An In atom (with a share of the trapped electrons; neighbours O at 2.15, 2.15, 2.22 and 2.31 Å; H at 2.37 Å; nearest metal Ga at 2.74 Å; 2.03 Å from the defect) at an O vacancy holding one H (charge -1; as H on metal; the missing O was bonded to 1 In, 1 Ga and 2 Zn; nearest metals In at 2.0 Å, Zn at 2.0 Å, Zn at 2.1 Å, Ga at 2.2 Å and Zn at 3.4 Å) in amorphous In-Ga-Zn oxide (In:Ga:Zn = 1:1:2) was studied in LAK on r²SCAN geometries (remark: such values missed their lab check, which had only other elements; a learned potential made the glass; metals trap two of the electrons, and in HSE06 such forms are almost never as stable as charge +1), where its quadrupole coupling C_Q of ¹¹⁵In equals -237 MHz and its field-gradient asymmetry η equals 0.18. Within LAK on r²SCAN geometries, an In atom (neighbours O at 2.07, 2.11, 2.11, 2.21 and 2.47 Å; nearest metal In at 3.05 Å; 2.14 Å from the defect) at an O vacancy (charge +2; the missing O was bonded to 3 In; nearest metals In at 2.1 Å, In at 2.1 Å, In at 2.7 Å, Zn at 3.0 Å and In at 3.8 Å) in a-In-Zn-O (cation ratio In:Zn = 5:1) (remark: such values missed their lab check, which had only other elements; a learned potential made the glass) is found to have a quadrupole coupling C_Q of ¹¹⁵In of -328 MHz and a field-gradient asymmetry η of 0.78.